Calculated properties

Task: estimate the DFT-PBEsol result for Rb2SICl3Br2 (space group Fmm2, No. 42).
Answer: effective mass of electrons 0.41 m_e

Q: What does DFT-r2SCAN give for Fr2NbSeI3Cl2 (space group Cm)?
A: The effective mass of electrons is 1.38 m_e.

Q: What does DFT-r2SCAN give for ordered InP0.6As0.4 (space group C2, No. 5)?
A: The effective mass of electrons is 0.05 m_e.

Q: What does WC give for LiZrPdGa (space group F-43m)?
A: The effective mass of electrons is 1.12 m_e.

Task: estimate the AK13 result for Ba2CuAgO3 (space group Cm).
Answer: effective mass of electrons 0.99 m_e

Task: estimate the DFT-PBEsol result for YTeH (space group P-6m2, No. 187) (remark: doubtful).
Answer: effective mass of electrons 0.28 m_e

Q: What does DFT (LDA) give for Sn3PtS3Se5 (space group P3m1, No. 156) (remark: doubtful: the gap is so narrow that the bands may be inverted)?
A: The effective mass of electrons is 0.44 m_e.

Q: What does DFT-PBEsol give for NaTlAg2Te2 (space group P-3m1) (remark: doubtful: the gap is so narrow that the bands may be inverted)?
A: The effective mass of electrons is 0.04 m_e.

Q: What does DFT-PBEsol give for NaMg2AlS4 (space group I-42m)?
A: The effective mass of electrons is 0.27 m_e.

Q: What does DFT-r2SCAN give for CsBrF2 (space group P6_3/mmc, No. 194)?
A: The effective mass of electrons is 1.26 m_e.

Q: What does r2SCAN+D3(BJ) give for In2GaAlSbAs2P (space group Cm)?
A: The effective mass of electrons is 0.06 m_e.

Task: estimate the WC result for Sb3GaP4 (space group P3m1, No. 156).
Answer: effective mass of electrons 0.45 m_e

Task: estimate the DFT-r2SCAN result for Pb4ZnSSe4 (space group R3m, No. 160).
Answer: effective mass of electrons 0.83 m_e

Task: estimate the DFT-PBEsol result for K4OBrI (space group I4mm, No. 107).
Answer: effective mass of electrons 0.36 m_e

Q: What does WC give for ZnScTlSSe3 (space group P1, No. 1)?
A: The effective mass of electrons is 0.48 m_e.

Task: estimate the DFT-r2SCAN result for Cs2Ag2SeTe (space group P4mm).
Answer: effective mass of electrons 0.21 m_e

Q: What does DFT-HSE06 give for Rb4GaI5 (space group I4, No. 79)?
A: The effective mass of electrons is 0.63 m_e.

Q: What does HISS give for Ba3Sr3S2Se4 (space group C2, No. 5) (remark: doubtful)?
A: The effective mass of electrons is 0.40 m_e.

Task: estimate the DFT-r2SCAN result for CdHg3F8 (space group Pm).
Answer: effective mass of electrons 0.29 m_e

Q: What does DFT-PBEsol give for Rb4SeS5 (space group Cm)?
A: The effective mass of electrons is 0.57 m_e.

Q: What does OFR2 give for aluminum arsenate (space group Cmmm, No. 65)?
A: The effective mass of electrons is 0.29 m_e.

Q: What does r2SCAN+D4 give for K2TlAsI6 (space group R3, No. 146)?
A: The effective mass of electrons is 0.34 m_e.

Q: What does r2SCAN+rVV10 give for CaAgSCl (space group R3m, No. 160)?
A: The effective mass of electrons is 0.36 m_e.

Task: estimate the DFT-PBEsol result for In4Al3As2P5 (space group R3m, No. 160).
Answer: effective mass of electrons 0.08 m_e

Q: What does DFT-PBEsol give for AlInGa4PAs5 (space group Pmm2, No. 25)?
A: The effective mass of electrons is 0.04 m_e.

Task: estimate the DFT-r2SCAN result for ordered CdSe0.2Te0.8 (space group R3m, No. 160).
Answer: effective mass of electrons 0.10 m_e

Q: What does DFT-r2SCAN give for Pb5S2SeTe2 (space group C2/m, No. 12) (remark: doubtful)?
A: The effective mass of electrons is 0.16 m_e.

Q: What does DFT-r2SCAN give for MgCdZn2Te4 (space group Amm2, No. 38)?
A: The effective mass of electrons is 0.12 m_e.

Q: What does DFT-PBEsol give for SrBiSe3 (space group C2/m, No. 12)?
A: The effective mass of electrons is 0.21 m_e.

Task: estimate the DFT-r2SCAN result for RbNa2BiBr6 (space group R3, No. 146).
Answer: effective mass of electrons 1.30 m_e

Q: What does mBEEF give for Mg2CdHgS2Se2 (space group Pmm2, No. 25)?
A: The effective mass of electrons is 0.20 m_e.

Task: estimate the rSCAN result for Cs3KMoWO8 (space group P3m1).
Answer: effective mass of electrons 4.17 m_e